r²SCAN+rVV10 with HSE06 band edges run on monoclinic SiAs, substitutional germanium impurity at the arsenic site (GeAs), 4i, frac. coords. 0.33 0 0.33, growth conditions minimizing the defect's E_form finished: defect formation energy at mid-gap = 0.64 eV